Calculated properties

1. Ag7BiF12 (R-3): r²SCAN net magnetic moment 0.1 μB/atom
2. NiSnTaO6 (P42nm): r2SCAN+U net magnetic moment 0.1 μB/atom
3. F9K3Mg2Na (P-3m1): r²SCAN net magnetic moment 0.1 μB/atom
4. BaLaMnO4 (I4mm): r2SCAN+U net magnetic moment 0.6 μB/atom
5. Li6MnFe2O6 (C2/m): r2SCAN+U net magnetic moment 0.2 μB/atom
6. Ge6Mn6Nb (P6/mmm): r²SCAN net magnetic moment 0.0 μB/atom
7. In2ScY2 (P4/mbm): r²SCAN net magnetic moment 0.0 μB/atom
8. AmBrI (Pnma): r2SCAN+rVV10 net magnetic moment 2.3 μB/atom
9. Co6F11O (C2): r2SCAN+U net magnetic moment 0.1 μB/atom
10. FeOSeSr (Pnma): r²SCAN net magnetic moment 0.0 μB/atom
11. langbeinite K2Ni2O12S3: r2SCAN+U net magnetic moment 0.0 μB/atom
12. CeGdI2O2 (P4mm): r2SCAN+rVV10 net magnetic moment 0.0 μB/atom
13. As4Fe3Ni (Pm): r²SCAN net magnetic moment 0.2 μB/atom
14. Cs3Cu2F9Hg (C2): r2SCAN+U net magnetic moment 0.0 μB/atom
15. EuIO9V2 (Pbcm): r²SCAN net magnetic moment 0.5 μB/atom
16. TiZn5Zr6 (Cmmm): r²SCAN net magnetic moment 0.0 μB/atom
17. Cu2F9Rb3Zn (C2): r2SCAN+U net magnetic moment 0.0 μB/atom
18. CoFrO4P (Pna2_1): r2SCAN+U net magnetic moment 0.0 μB/atom
19. HgMnO3 (P-1): r2SCAN+U net magnetic moment 0.0 μB/atom
20. AmCl6Na2 (P4_2/mnm): r2SCAN+rVV10 net magnetic moment 0.0 μB/atom
21. Y2TiRh2 (C2/c): r²SCAN net magnetic moment 0.0 μB/atom
22. FeSe3Ta (Cmc2_1): r2SCAN+rVV10 net magnetic moment 0.0 μB/atom
23. CuMnSe3Sr (Cmcm): r²SCAN net magnetic moment 0.7 μB/atom
24. F10Pu3Rb (C2/m): r2SCAN+U net magnetic moment 1.1 μB/atom